Calculations on Nb5Zr (Cmmm) with r2SCAN yield a color coordinate L* of 78, a CIELAB red-green coordinate a* of 3, a CIE 1976 b* coordinate of 0.00 and a CIELAB chroma C* of 3.